Task: estimate the a search for hops corrected in HSE06 (with a learned potential, which alone relaxed some or all structures) result for tetragonal perovskite sodium tantalate (ion: O, by: vacancy, directions: 3) (remark: here with no correction for the supercell's size).
Answer: O vacancy migration barrier for 3D diffusion (HSE06) 0.50 eV

Q: What does r2SCAN give for the (10-1) surface of Ba2 S2 Se2 Si1 [P2₁/m, No. 11]?
A: The valence band maximum below the vacuum level is 4.5 eV.

Q: What does r2SCAN+rVV10 give for cadmium telluride (spin polarization neglected)?
A: The mass density is 5.72 g/cm^3 and the cohesion energy is 2.42 eV/atom.
In the lab, CdTe (ZnS type, F-43m) shows a cohesive energy of 99 kcal/mol (atomization enthalpy at 298 K, thermochemical cycle). In the lab, CdTe (cubic, F-43m) shows a density of 5.85 g/cm³.

Task: estimate the G₀W₀@r2SCAN result for Ag1 As1 F6 O2 S1 [P2₁/c, No. 14].
Answer: calculated Eg,dir − Eg (G0W0, no excitonic effects) 0.00 eV

Q: What does r2SCAN give for Be15MoO16 [Cm]?
A: The net magnetic moment μ is 0.1 Bohr magnetons per atom.

Task: estimate the the RPA on parting layers (on PBEsol's orbitals, with r2SCAN+D4's spacing and relaxation) result for 2H-molybdenum disulfide [P6₃/mmc, No. 194].
Answer: exfoliation energy in the random phase approximation 21.5 meV/Å²

Task: estimate the the study of a defect (r2SCAN, against HSE06's band edges) result for an Al_Ge center in germanium.
Answer: ΔHf of the defect at EF = E_VBM + Eg/2 in its most favorable growth limit -0.05 eV

Task: estimate the r2SCAN+rVV10 result for aluminum monosulfide [R-3m, No. 166].
Answer: G-modulus 21 GPa and modulus of elasticity in tension 53 GPa

Task: estimate the r2SCAN result for Mo1 O6 Sb2 [P-1, No. 2].
Answer: ε∞ (r2SCAN) 5.53

Task: estimate the r2SCAN result for the (10-11) surface of Al2 Gd1 Si2 [P-3m1, No. 164].
Answer: vacuum work function 3.5 eV

Q: What does r2SCAN give for As1 Gd12 Nb3 O28 [C2/m, No. 12]?
A: The E_form is -3.4 eV/atom.

Task: estimate the r2SCAN result for As7 Ge4 In1 Rb2 [Cm, No. 8].
Answer: mean atomic volume 29 Å³/atom